Computed values

SCAN gives B3 aluminum arsenide (remark: doubtful: it includes the strain energy of another functional's geometry) a heat of formation of -0.61 eV atom⁻¹. In the lab, AlAs (F-43m) shows a formation enthalpy of -27.8 kcal/mol (298 K).
MGGAC predicts that a neutral B interstitial defect (B<sub>i</sub>) in monoclinic CaMg<sub>8</sub>Rh<sub>4</sub> [No. 12] (cell size N<sub>atoms</sub> = 26) has an average DOS within approximately ±0.4 eV of the Fermi level of 0.419 states/eV per atom.
HLE16 predicts that a neutral Cu interstitial defect (Cu<sub>i</sub>) in tetragonal Sr<sub>4</sub>PbO<sub>5</sub> [No. 79] (cell size N<sub>atoms</sub> = 30) has a net magnetic moment of the simulation cell (spin only) of 1.001 μB and a maximum atom-resolved spin moment of 0.305 μB.
HSE06 hybrid DFT predicts that the (1 0 0) facet of orthorhombic BaH<sub>2</sub>TeO<sub>2</sub>F<sub>4</sub> [No. 31] (slab thickness = 12.3 Å) has a surface formation energy of 0.15 J/m2.